DFT results

Task: estimate the DFT-r2SCAN result for InRuCa3P4 (#9).
Answer: net magnetization 0.00 Bohr magnetons per atom